First-principles data

Compound; System; Theory; Remark; Result
hydroxylated α-cristobalite SiO2(101) with 4.9 single silanols per nm²; reaction O-H* + SiMe3(OMe) + NH3 → O-SiMe3* + MeOH + NH3 (first ligand exchange), lateral cell area of 1.63 nm²; ωB97M-V//r2SCAN+rVV10 with a CCSD(T) cluster correction; "r2SCAN+rVV10 missed its lab check on barriers; a higher saddle may lie on the way; a lower path may exist; the saddle covers only a later part of the step"; "activation barrier from the adsorbed state 1.32 eV; ΔE_TS with reactants at infinite separation as reference -0.15 eV; E_a,rev (from adsorbed products) 1.27 eV"
dimer-reconstructed Si(100)-(2×1) surface with each dimer atom capped by one H; etch step (*Si)2(*SiH)SiH + HBr(g) → (*Si)2SiHBr + *SiH2 (HBr breaking the Si-Si dimer bond), A = 1.18 nm² per surface cell; r2SCAN+rVV10; this method missed its lab check on barriers; "intrinsic activation energy (relative to the adsorbed reactant) 1.13 eV; saddle-point energy relative to the separated reactants 0.99 eV; barrier height for the reverse reaction 1.96 eV; effective activation energy E_a,eff (largest uphill climb from any state to a later one) 1.13 eV"
hydrogen-passivated (2×1) reconstruction of the silicon (001) surface, outside the reaction site; "reaction SiH2CH3* + H* → SiH2* + CH4(g) (elimination from an adsorbed fragment; the group's CH3 leaves with the other site's H) at neighbouring atoms of two dimers in one row (Ge-SiH2CH3 and Ge-H), lateral cell area of 2.36 nm²"; ωB97M-V//r2SCAN+rVV10; not checked against measurements; activation energy 2.76 eV